Simulation summary

## HCOOH(ads) → HCOO(ads) + H(ads) on Mo(110) at a N(CH3)2 precoverage of 4.5 nm⁻², supercell area of 1.12 nm²
RPBE//rev-vdW-DF2 results
remark: the layer rearranges into a higher form than its reference, and a lower one may exist; an adsorbed state may be short-lived; the barrier may be too high, as the path starts above the reactants' lowest state
reverse activation barrier from the separately adsorbed products: 1.11 eV

## Ge–Ge bond rupture on HF2⁻ attack in aqueous medium (germanium represented by the cluster GeH2(GeH3)–GeH3), 6 more waters included explicitly, 1 mol dm⁻³ etchant, proceeds directly with no adduct
r²SCAN-D4/SMD//B3LYP-D4 results
remark: this method missed its lab check; rough, as its top isn't a saddle; ωB97M-V's barriers for Ge and SiGe are far above those from measured etch rates
ΔG‡ at 25 °C (maximum rise in G from the reactants or any prior minimum): 153.9 kJ mol⁻¹
log10 of the pseudo-first-order Eyring rate constant per bond in s⁻¹ at 25 °C and 1 mol/L etchant: -14.2

## clean TiN(100) slab, S atom (in SH; bonded to H, and to 2 Ti of the surface) of the adsorbed product of the step H2S → SH* + H* (H2S dissociates at a bond to H), surface coverage 0.86 nm⁻²
r²SCAN ΔSCF on r²SCAN+rVV10 geometries results
remark: not checked against measurements; the product may have lower forms
S 2p3/2 BE shift from S with 2 bonded H neighbors in H2S vapor (WF of the adsorbate-free surface added): -5.67 eV
initial-state S 2p3/2 binding energy shift (vs. S bound to 2 H in gaseous H2S, work function of the adsorbate-free surface added): -2.02 eV
final-state (FS) term of the S 2p3/2 CLS (ref. S bound to 2 H in H2S gas, adsorbate-free surface WF added): -3.65 eV

## silicon-rich hydrogenated amorphous silicon nitride (SiN:H) with 13% H (modelled as Si52N56H16), reaction Si-H + H2 → Si-H + H2 of one molecule with one Si-H bond, at one 1.5 Å bond picked for a low transition state, with the attacked Si bonded to 1 H, 1 N and 2 Si, and the leaving H to 1 Si, with the molecule beside it, before it reacts
r²SCAN+rVV10 results
remark: the glass is a bond-switching model
d(Si–H) between the attacked and leaving atoms: 1.50 angstrom
Si–H attack distance (target atom to the attacking atom of the molecule): 2.35 angstrom
internuclear distance r between the attacking and transferred H atoms of the molecule: 0.76 angstrom
interatomic distance from the departing H to the transferring H: 1.72 angstrom

## bilayer of SnSSe (Se-Sn-S from the bottom) on SnSSe (S-Sn-Se from the bottom) in AbC BcA stacking, stacking written from the bottom layer up, anion sites capitalized
HSE06 on r²SCAN+rVV10 geometries results
remark: not checked against measurements
top of the valence band at 0.08 of the distance from Γ to M referred to the vacuum level above: -6.864 eV
wavefunction weight on layer 1 from the bottom at the valence band edge E_v: 50 %
wavefunction weight on layer 2 from the bottom at the valence band edge E_v: 50 %
CBM at M vs. vacuum (top surface): -5.406 eV
projected weight of the lowest-energy conduction band state on layer 1 from the bottom: 50 %
projected weight of the lowest-energy conduction band state on layer 2 from the bottom: 50 %

## amorphous In-Ga-Zn oxide (In:Ga:Zn = 1:4:1), In atom (neighbours O at 2.08, 2.11, 2.12, 2.16 and 2.16 Å; nearest metal Ga at 3.10 Å; 5.75 Å from the defect) at an O vacancy holding one H (charge 0; as H on metal; the missing O was bonded to 1 In, 1 Ga and 1 Zn; nearest metals In at 1.9 Å, Ga at 1.9 Å, Zn at 2.3 Å, Ga at 3.5 Å and Ga at 3.7 Å)
r2SCAN results
remark: a learned potential made the glass; it may ionize in a larger cell; this form is never the stable one in HSE06
local s spin magnetization inside the PAW sphere: 0.011 electrons
on-site p spin magnetisation within the PAW radius: 0.002 electrons
atomic d spin population ρ_d within the PAW radius: 0.000 electrons

## β-Si3N4, complex formed by a Si vacancy and interstitial H, overall spin moment 0 μB when the defect charge is +1, 1 μB when it is 0, metastable arrangement when it is 0
DD-r²SCAN + one-dimensional multiphonon theory with HSE06 coupling results
remark: the same atoms are lower as another defect; such values missed their lab check badly, and real capture can be far faster
hole capture cross-section σ_p at 300 K via direct multiphonon emission, defect charge q = 0 before capture: 2.6e-16 cm²

## reaction Nb(CH3)3Cl2* + Si* -> Nb(CH3)3Cl* + SiCl* on silicon-terminated NbSi2(10-12) precovered with 13.7 Si/nm², supercell area of 1.53 nm²
r²SCAN+rVV10//rev-vdW-DF2 results
remark: the same calculation in rev-vdW-DF2 missed its lab check on clean surfaces' barriers; the layer has a lower arrangement that the search missed; the surface itself rearranges
transition-state energy relative to that on the clean surface, both referenced to the gas phase: 1.26 eV

## monoclinic HfO2, complex formed by substitutional Sn on the Hf site and interstitial Cu, charge +2, spin 1/2, about C1 symmetry, nucleus: O with 1 Cu at 1.91 Å, 2 Hf at 2.15 to 2.21 Å and 1 Sn at 2.17 Å, 1.91 Å from the atom with the most spin
DD-PBE0 on HSE06 geometries results
remark: the sign means little, as η is near 1
¹⁷O quadrupole coupling constant: -3.29 MHz

## initially bare cubic TaN(100), then modified (added F: 1.3 per nm²), recoil ejection of F from the surface, kick along the outward normal to the F atom, which has 1 F-Ta bond to the surface and is outermost, 0.77 nm² cell at 0 K
r2SCAN results
remark: not checked against measurements
neutral F removal energy at frozen geometry: 6.19 eV

## amorphous phase of In-Ga-Zn-O with 3:1:1 cation stoichiometry, O atom (bonded to 2 In and 1 Ga; to 3 In and 1 Ga without the defect; 3.71 Å from the defect) at interstitial H (charge -1; as a hydroxyl; nearest metals Ga at 2.4 Å, Zn at 2.5 Å, In at 2.6 Å, In at 2.8 Å and In at 2.9 Å)
r2SCAN results
remark: not checked against measurements; a learned potential made the glass; it may ionize in a larger cell; metals trap two of the electrons, and in HSE06 such forms are almost never as stable as charge +1; includes a lasting rearrangement of the glass; without the cell's charged background, about 0.2 eV higher per unit of positive charge; with the core hole its sign may differ
O 1s binding energy shift without final-state effects, relative to the O average in the defect-free film: 0.06 eV
initial-state O 1s core-level shift (CLS) from the same atom's binding energy in the pristine structure: -0.10 eV

## cubic RuSi (Pm-3m), fully relaxed (112)[-1-11] shear deformation
r2SCAN results
remark: not checked against measurements; approximate; only a few wavevectors were tested
critical true stress σ_c (phonon instability occurs first): 18.6 GPa
critical engineering shear strain γ_c for the first lattice instability: 16.7 %